Calculated properties

B2GP-PLYP-D3(BJ)//ωB97X-D3(BJ) run on the gas-phase dissociative ionization e⁻ + ScEtCl2 → ScEtCl⁺ (rearranged) + Cl + 2 e⁻ (remark: not checked against measurements) finished: minimum energy thermochemically required for the reaction at 0 K = 11.58 eV
B2GP-PLYP-D3(BJ)//ωB97X-D3(BJ) run on gas-phase dissociative electron attachment e⁻ + GaF3(NCMe) → GaF2(NCMe) + F⁻, NCMe: acetonitrile (remark: not checked against measurements) finished: minimum energy thermochemically required for the reaction at 0 K = 2.32 eV